Calculated properties

F/AlN(0001) at θ = 0.75 F per surface Al, surface F atom (bonded to H and Al; level with the adsorbate-free surface's top heavy atom) beside intact adsorbed HF, coverage 1.00 per nm² by r2SCAN on r2SCAN+rVV10 geometries (remark: the slab has an unscreened polarization field; partly dissociated, with a bond stretched by over 18%; a bond of the surface opens) => ground-state Bader charge of F -0.81 e, q_Bader(F) with the core hole (hole charge included) -0.01 e
polar orthorhombic HfO₂ (Pca2₁, no. 29), F incorporated on the O sublattice complexed with Sc incorporated on the Hf sublattice, in its lowest form at each charge by DD-r2SCAN (remark: not checked against measurements) => lowest principal elastic dipole moment at charge 0 (positive sign: defect expands the lattice) -2.1 eV, intermediate principal elastic dipole component, charge 0 (sign convention: positive = expansive) 1.0 eV, largest principal value of the elastic dipole tensor in charge state 0 (positive for lattice expansion) 2.4 eV
first intermediate (IM1) in the aqueous reaction of the HF₂⁻ ion with Si(NHSiH₃)(OH)₂-NHSiH₃ (silicon nitride cluster model, Si-N cleavage), 3 further explicit waters, etchant at 1 mol/L, associative path; at this point: adduct by ωB97M-V/SMD//B3LYP-D4 => Si-N Wiberg bond order (bond to the leaving group) 0.75, intrinsic atomic orbital (IAO) charge on the Si center 1.81 e, IAO atomic charge on the departing N atom -1.18 e, WBI of the newly formed Si–F bond 0.41
NbN (P-6m2), Fe migration by the vacancy mechanism, on N's site, paired with a vacancy of N by r2SCAN meta-GGA (remark: not checked against measurements; activation energies built on it missed their lab check) => migration barrier within the (001) plane 3.58 eV, upper bound on the migration barrier for three-dimensional diffusion 5.47 eV, highest saddle-point energy for solute jumps, relative to the most stable solute–vacancy pair 2.10 eV
Hf₀.₅Zr₀.₅O₂:(Y,Ta) in the polar Pca2₁ phase, on 6.25% and 6.25% of cation sites respectively, (001) film at -2% biaxial strain, one quasi-random Hf14Zr14Y2Ta2O64 cell, uniform polarization reversal with the polar and spacer layers swapping roles by r2SCAN+rVV10 => cell volume per cation at the saddle point 32.76 Å^3, calculated bandgap energy (at the transition state) 4.31 eV
one Br atom on free-standing monolayer h-BN with a single B vacancy whose 3 rim atoms are replaced by O, at the transition state for passing through by RPBE-D3(0) on r2SCAN+rVV10 geometries (remark: bonds of the sheet break open) => total magnetization 1 μ_B
α-cristobalite SiO2(101) with 4.9 single silanols per nm², Ta atom (in a molecule with no bond to the surface; bonded to 5 N) of intact adsorbed Ta(NMe2)5, coverage 0.61 per nm² by r2SCAN on r2SCAN+rVV10 geometries (remark: at best metastable, as a reacted form is lower) => ground-state Bader charge of Ta 2.54 e, q_Bader(Ta) with the core hole (hole charge included) 2.23 e, Bader electrons gained by the adsorbate upon core-hole creation (overestimates the charge transfer) 0.05
HfZrO₄ (Pc, no. 7), C incorporated on the O sublattice complexed with W incorporated on the Hf sublattice, polar orthorhombic phase, Hf and Zr in alternate (001) planes, charge -1, spin 1/2, on the O site with 1 Hf and 2 Zr at a mean 2.11 Å, about C1 symmetry, nucleus: Hf with 7 O at 2.03 to 2.28 Å, 3.75 Å from the atom with the most spin by PBEsol on HSE06 geometries => Voronoi spin population of the atom 0.003 electrons
amorphous In-Ga-Zn oxide (In:Ga:Zn = 1:1:4), O atom (bonded to 1 Ga and 3 Zn; 2.43 Å from the defect) at an O vacancy with one H 4.2 Å away (charge -1; as H on metal; the missing O was bonded to 1 In and 3 Zn; the metals nearest to the vacant site are Ga at 1.5 Å, In at 1.8 Å, Zn at 2.5 Å, Zn at 2.6 Å and Zn at 3.3 Å) by LAK on r2SCAN geometries (remark: such values missed their lab check; a learned potential made the glass; metals trap two of the electrons, and in HSE06 such forms are almost never as stable as charge +1) => NQCC C_Q for ¹⁷O 1.13 MHz
Si interstitial in a-Ru₅₀Ti₅₀, relaxed from the largest voids, mean over sites by r2SCAN meta-GGA (remark: not checked against measurements; a learned potential made the glass; the glass settled further at some sites; some hops end in hardly any well) => dissolution energy at the saddle point of the lowest-barrier hop, relative to bulk Si -0.13 eV
β-Ga₂O₃, Ca incorporated on the Ga sublattice complexed with the Ga self-interstitial, charge 0, on the Ga site with 6 O at 1.94 to 2.07 Å, atom: O with 2 Ga at 1.79 to 1.86 Å and 1 Ca at 2.17 Å, 2.2 Å from the defect by HSE06 ΔSCF on r2SCAN geometries (remark: such values missed their lab check) => ΔEB(O 1s) relative to the same site in the perfect lattice -0.95 eV, O 1s XPS chemical shift vs. the mean of all oxygen sites in the defect-free crystal -1.18 eV
near-interfacial oxygen vacancy in the Al₂O₃/Si(001) system, 1.0 Å into the amorphous Al2O3 from interface 2, the lower (001) face of Si against Al2O3, at a site bonded to 2 Al + 1 Si, Fermi level at the VBM of Si, against O2 molecules by HISS (remark: one site in one model; not checked against measurements) => formation energy (q = +1) 5.44 eV
β-Si₃N₄ (0001) surface without adsorbates, surface N atom (bonded to 2 Si, and to Si of the adsorbate; 0.2 Å below the adsorbate-free surface's top heavy atom) beside intact adsorbed SiH2(NHtBu)2, coverage 0.67 per nm² by HSE06 ΔSCF on r2SCAN+rVV10 geometries (remark: its lab check passed, but had no case like this; the surface is metastable, as it has a lower form; partly dissociated, with a bond stretched by over 18%; at best metastable, as a reacted form is lower) => BE(N 1s) relative to E_vac of the surface prior to adsorption (single-line experimental calibration) 402.94 eV, N 1s binding energy shift relative to the substrate peak 0.28 eV
alpha-Al₂O₃ (R3̄c, no. 167), C incorporated on the Al sublattice complexed with Si incorporated on the Al sublattice, charge +1, spin 1/2, about C3 symmetry, nucleus: Al with 6 O at 1.88 to 1.96 Å, 2.76 Å from the atom with the most spin by r2SCAN on HSE06 geometries (remark: the isotropic part lacks core polarization) => isotropic hyperfine parameter a for ²⁷Al -7.20 MHz, axial part b of the aluminum-27 hyperfine interaction (A∥ = A_iso + 2b) 1.41 MHz
near-interfacial V_O defect with one N atom added, a-HfO₂ on a-InGaZn₄O₇, 0.9 Å into the amorphous InGaZn4O7 from interface 2 by r2SCAN meta-GGA (remark: one site in one model; one charge is only metastable; the glass itself may hold the carrier; the defect moves or rebonds away from this site; includes a wider rearrangement of the stack; the same calculation in HSE06 missed its lab check) => +4/+3 trap level above the valence band edge of amorphous InGaZn₄O₇ 1.37 eV
fourth transition state in the aqueous cleavage of the Si-N bond of Si(NH2)2-NH in the ring Si(NH2)2NH(SiH2NH)3 (a cluster model of silicon nitride) by HF with H3O⁺, 3 further explicit waters, etchant at 1 mol/L, its parts already together, associative path; at this point: Si-F forms by B3LYP-D4/C-PCM => interatomic distance r(Si-N) for the bond to the departing group 1.933 angstrom, absolute value of the imaginary frequency 114 cm-1, incipient Si–F bond length 2.580 angstrom, attack angle relative to the bond to the leaving group 83 degrees